Computed values

1. Co2NiRh (I4/mmm): r2SCAN meta-GGA permittivity at 633 nm (ε1) -11, permittivity at 633 nm (ε2) 25
2. Al3RhY (Pnma, #62): r2SCAN meta-GGA permittivity at 633 nm (ε1) -3.9, permittivity at 633 nm (ε2) 13
3. Rh4Ca2GeAs3 (P-4m2, #115): r2SCAN meta-GGA permittivity at 633 nm (ε1) -6.8, permittivity at 633 nm (ε2) 12
4. Fe3W (Immm, #71): r2SCAN meta-GGA permittivity at 633 nm (ε1) 4.7, permittivity at 633 nm (ε2) 29